DFT results

compound & symmetry & functional & remark & net spin moment [Bohr magnetons per atom] \\
\hline
Li3Sb5O13 & P1 & r²SCAN & - & 0.00 \\
orthorhombic ErFeC$_2$ & Amm2 & r²SCAN & 4f moments left out & 0.00 \\
tetragonal Mg$_2$In$_5$Bi & P4/mmm & PBE & - & 0.00 \\
I-type YbIr$_2$Si$_2$ & - & r²SCAN & - & 0.05 \\
cubic Li$_3$AuO & Pm$\bar{3}$m & r2SCANh & - & 0.00 \\
hexagonal Hf$_2$Zr$_3$Sb$_4$ & P6$_3$/mcm & r²SCAN & - & 0.00 \\
tetragonal CaZnPH & P4/nmm & PBE & - & 0.00 \\
hexagonal K$_6$VAsTe$_3$ & P6$_3$mc & r2SCANh & - & 0.18 \\
trigonal Tl$_2$MgTe$_2$ & P$\bar{3}$m1 & r2SCAN+rVV10 & - & 0.00 \\
tetragonal ThMn$_4$P$_2$ & P4$_2$/mnm & r2SCAN+rVV10 & - & 0.00 \\
cubic LiCoNiGe & F$\bar{4}$3m & r²SCAN & - & 0.00 \\
tetragonal BaMn$_2$PuO$_6$ & P4/mmm & r2SCAN+U & - & 1.20 \\
Sc2Sn3I8Br4 & P-1 & r2SCAN+rVV10 & - & 0.00 \\
KSrTiOsO6 & Fddd, no. 70 & r2SCAN+U & - & 0.00 \\
LiMn2Ti3O8 & R-3m & r²SCAN & the magnetic order is undecided & 0.64 \\
cubic Y$_4$Pd$_3$ & I$\bar{4}$3d & PBEsol & - & 0.00 \\